DFT results

With LAK on r2SCAN geometries, we obtain for an In atom (bonded to 4 O and 1 H; to 5 O without the defect; 1.87 Å from the defect) at an O vacancy holding one H (charge +1; as H on metal; the missing O was bonded to 2 In and 2 Zn; nearest metals Zn at 1.9 Å, In at 2.0 Å, In at 2.4 Å, Zn at 2.5 Å and Zn at 3.8 Å) in a-InGaZnO4 (remark: such values missed their lab check, which had only other elements; a learned potential made the glass) a ¹¹⁵In quadrupolar coupling constant C_Q of 285 MHz.